Computed values

| Crystal | Symmetry | System | Functional | Remark | Result |
|---|---|---|---|---|---|
| SrSn3Se4 | Pm | holes | HSE06+SOC | - | thermopower S with 1e+18 carriers/cm³ at 600 K 462 μV/K; thermopower S with 1e+19 carriers/cm³ at 600 K 268 μV/K; thermopower S with 1e+20 carriers/cm³ at 600 K 101 μV/K |
| TiPb3O6 | Cmc2_1 | - | r2SCAN meta-GGA | - | energy above the ground-state hull 105 meV/atom; cohesive energy (E_coh) 4.74 eV/atom; density ρ 8.21 g/cc; formation enthalpy with spin-orbit coupling -1.631 eV/atom |
| Ca4GeSe5 | I4 | evaluated at temperature T = 300 K | r2SCAN+rVV10 | - | Λ_median of heat-carrying phonons 14 nm; median speed of heat-carrying phonons 2.3 km/s; median phonon scattering time for heat-carrying modes 6.2 ps |
| VAgF6 | C2/m | free carriers (electrons) | HSE06+SOC | The electrons are so heavy that they may hop rather than move in bands, which the calculation assumes | thermopower S with 1e+18 carriers/cm³ at 900 K -875 μV/K; thermopower S with 1e+19 carriers/cm³ at 900 K -677 μV/K; thermopower S with 1e+20 carriers/cm³ at 900 K -478 μV/K; thermopower S with 1e+21 carriers/cm³ at 900 K -280 μV/K |
| Ga3O7P | R3m | - | r2SCAN meta-GGA | - | no 1.786; refractive index for light polarized along the c axis 1.801 |
| Ca3Fe2Se6O18 | R-3c | - | r2SCAN+U | without LO-TO splitting | top zone-centre optical mode 867 cm⁻¹ |
| Ag2SrBaP2 | P-3m1 | - | HSE06+SOC | - | S_undoped(600 K) 335 μV/K; S_undoped(900 K) 226 μV/K |
| LaYCu2O2Te2 | P4mm | - | r2SCAN+SOC | - | S_undoped(900 K) 90 μV/K |
| Y2ZnS4 | Pnma | holes | HSE06+SOC | - | largest ratio of power factor to scattering time at 300 K 6.6 ×10¹⁰ W/(m K² s); largest ratio of power factor to scattering time at 600 K 17 ×10¹⁰ W/(m K² s); largest ratio of power factor to scattering time at 900 K 24 ×10¹⁰ W/(m K² s) |
| ZrSe2S | P21/m | - | r2SCAN+rVV10 | - | rms vibrational amplitude of Zr in the a direction at 298 K 0.084 Å; √⟨u_b²⟩ of Zr at 298 K 0.069 Å; 298 K rms displacement ⟨u_c²⟩^(1/2) of zirconium atoms 0.089 Å; rms vibrational amplitude of Se in the a direction at 298 K 0.095 Å; √⟨u_b²⟩ of Se at 298 K 0.092 Å; 298 K rms displacement ⟨u_c²⟩^(1/2) of selenium atoms 0.096 Å |
| clinopyroxene-type VLiO3 | - | p-type conduction | HSE06+SOC | The holes are so heavy that they may hop rather than move in bands, which the calculation assumes | thermopower S with 1e+18 carriers/cm³ at 300 K 768 μV/K; thermopower S with 1e+19 carriers/cm³ at 300 K 570 μV/K; thermopower S with 1e+20 carriers/cm³ at 300 K 372 μV/K; thermopower S with 1e+21 carriers/cm³ at 300 K 181 μV/K |
| Zr3Lu4O12 | P1 | free carriers (electrons) | HSE06+SOC | - | thermopower S with 1e+18 carriers/cm³ at 300 K -675 μV/K; thermopower S with 1e+19 carriers/cm³ at 300 K -477 μV/K; thermopower S with 1e+20 carriers/cm³ at 300 K -283 μV/K; thermopower S with 1e+21 carriers/cm³ at 300 K -113 μV/K |
| Ag6TaNbS8 | P-4m2 | at 300 K | r2SCAN+rVV10 | - | lattice thermal conductivity 1.5 W m-1 K-1; lattice thermal conductivity without isotope scattering 1.5 W m-1 K-1; lattice thermal conductivity κL for 100 nm grains 1.0 W m-1 K-1; lattice thermal diffusivity (D_lat) 1.1 mm²/s; CV 1.40 MJ/(m³ K); anharmonic phonon linewidth as a percentage of phonon frequency (weighted by heat capacity) 4.4 |
| BaBPO5 | P3_221 | free carriers (electrons) | HSE06+SOC | - | thermopower S with 1e+18 carriers/cm³ at 900 K -543 μV/K; thermopower S with 1e+19 carriers/cm³ at 900 K -346 μV/K; thermopower S with 1e+20 carriers/cm³ at 900 K -162 μV/K |
| Ru2YSi2 | I4/mmm | - | r2SCAN meta-GGA | - | vibrational Helmholtz free energy at 50 K 45 meV/atom; vibrational Helmholtz free energy at 100 K 43 meV/atom; vibrational Helmholtz free energy at 200 K 30 meV/atom; vibrational Helmholtz free energy at 298 K 7 meV/atom; vibrational Helmholtz free energy at 600 K -102 meV/atom; vibrational Helmholtz free energy at 1000 K -305 meV/atom |
| βII-ZnLi2SiO4 | - | evaluated at temperature T = 600 K | r2SCAN meta-GGA | - | lattice thermal conductivity along the a axis within a single 100 nm grain 5.9 W m-1 K-1; intragrain lattice thermal conductivity along b for a grain size of 100 nm 3.1 W m-1 K-1; intragrain lattice thermal conductivity along c for a grain size of 100 nm 4.7 W m-1 K-1 |
| Ba2ThS6 | P42/nmc | - | r2SCAN+rVV10 | - | energy above the ground-state hull 0.0 meV/atom; cohesive energy (E_coh) 5.20 eV/atom; density ρ 4.80 g/cc; formation enthalpy with spin-orbit coupling -1.944 eV/atom |
| Y2O2Te | I4/mmm | - | r2SCAN meta-GGA | - | static relative permittivity 23 |
| FeAs2O6 | C2/m | - | r2SCAN+U and HSE06 | - | frequency of the strongest IR mode 547 cm⁻¹; maximum IR mode intensity 1360 km/mol; total integrated IR intensity 6026 km/mol; highest longitudinal-optic (LO) polar mode frequency 777 cm⁻¹ |
| LiInSi2O6 | C2/c | - | r2SCAN meta-GGA | without LO-TO splitting | top zone-centre optical mode 1063 cm⁻¹ |
| BaNi2(AsO4)2 | R-3 | - | r2SCAN+U | without LO-TO splitting | top zone-centre optical mode 904 cm⁻¹ |
| MnTi2O5 | C2/c | - | r2SCAN+U | - | rms vibrational amplitude of Mn in the a direction at 298 K 0.091 Å; √⟨u_b²⟩ of Mn at 298 K 0.067 Å; 298 K rms displacement ⟨u_c²⟩^(1/2) of manganese atoms 0.084 Å; rms vibrational amplitude of Ti in the a direction at 298 K 0.064 Å; √⟨u_b²⟩ of Ti at 298 K 0.068 Å; 298 K rms displacement ⟨u_c²⟩^(1/2) of titanium atoms 0.068 Å |
| MgB7 | Imma | Mg 2p core level, reference: magnesium, in space group 194 | r2SCAN meta-GGA | - | core-electron binding energy (CEBE) measured from the VB top 49.85 eV; chemical shift of the core level 0.35 eV; initial-state contribution to the core-level shift -0.76 eV; screening contribution to the core-level shift 1.11 eV |
| Al14Ca11O32 | C2 | - | r2SCAN meta-GGA | - | largest longitudinal piezoelectric stress constant 0.21 C m⁻²; maximum longitudinal piezoelectric coefficient d33* 2.2 pC/N; maximum piezoelectric strain constant in shear 3.9 pC/N; magnitude of the piezoelectric charge constant under hydrostatic pressure 0.1 pC/N; maximum longitudinal g coefficient 38.8 mV m/N; maximum k_t² 0.5 % |
| Au3CsS2 | P-3m1 | - | r2SCAN+rVV10 | - | vibrational Helmholtz free energy at 50 K 23 meV/atom; vibrational Helmholtz free energy at 100 K 13 meV/atom; vibrational Helmholtz free energy at 200 K -19 meV/atom; vibrational Helmholtz free energy at 298 K -63 meV/atom; vibrational Helmholtz free energy at 600 K -238 meV/atom; vibrational Helmholtz free energy at 1000 K -531 meV/atom |
| zircon-type VLuO4 | - | - | r2SCAN meta-GGA | - | rms deviation of oxygen atoms from their equilibrium positions along one axis at 0 K 6.0 pm; rms deviation of oxygen atoms from their equilibrium positions along one axis at 300 K 9.3 pm; rms deviation of vanadium atoms from their equilibrium positions along one axis at 0 K 3.6 pm; rms deviation of vanadium atoms from their equilibrium positions along one axis at 300 K 6.5 pm; rms deviation of lutetium atoms from their equilibrium positions along one axis at 0 K 3.0 pm; rms deviation of lutetium atoms from their equilibrium positions along one axis at 300 K 6.8 pm |
| BiBaO2Cl | Cmcm | evaluated at temperature T = 600 K | r2SCAN meta-GGA | - | phonon frequency below which 50% of the heat is carried for a grain size of 100 nm 52 cm⁻¹; phonon frequency below which 90% of the heat is carried for a grain size of 100 nm 356 cm⁻¹ |
| Pd2B | Pnnm | at 600 K | r2SCAN meta-GGA | metallic, and in good metals electrons carry most of the heat; by r2SCAN, their part is 65 W/(m K) at 300 K; the lattice part leaves out scattering by electrons, so may be too high | lattice thermal conductivity 2.2 W m-1 K-1; lattice thermal conductivity without isotope scattering 2.2 W m-1 K-1; lattice thermal conductivity κL for 100 nm grains 1.9 W m-1 K-1; lattice thermal diffusivity (D_lat) 0.69 mm²/s; CV 3.11 MJ/(m³ K); anharmonic phonon linewidth as a percentage of phonon frequency (weighted by heat capacity) 7.3 |
| FeSb2O6 | P4_2/mnm | - | r2SCAN meta-GGA | - | shortest Sb–O bond length 2.00 Å; shortest Fe–O bond length 2.05 Å |
| Ga2ZnTe2Se2 | P1 | - | r2SCAN+rVV10 | without LO-TO splitting | top zone-centre optical mode 242 cm⁻¹ |
| Mg4HgS5 | R3m | - | r2SCAN+SOC | - | intrinsic electrical conductivity in the a direction divided by the relaxation time at 900 K 0.00021 ×10¹⁸ per Ω m s; c-axis electrical conductivity per relaxation time σ/τ of the undoped material at 900 K 2.5e-05 ×10¹⁸ per Ω m s |
| ScKS2 | R-3m | p-type conduction | HSE06+SOC | - | thermopower S with 1e+18 carriers/cm³ at 600 K 632 μV/K; thermopower S with 1e+19 carriers/cm³ at 600 K 435 μV/K; thermopower S with 1e+20 carriers/cm³ at 600 K 246 μV/K; thermopower S with 1e+21 carriers/cm³ at 600 K 79 μV/K |